{"compound": "tetragonal MoSi2", "space_group": "I4/mmm", "system": "Si_Mo-V_Mo pair", "method": "PBEsol + transition-state theory with r2SCAN vibrations", "remark": "the same calculation in r2SCAN missed its lab check on diffusion in compounds; a lower path may exist", "base-10 logarithm of the point-defect diffusivity (cm²/s) at 300 °C for migration within the basal plane": -38.1}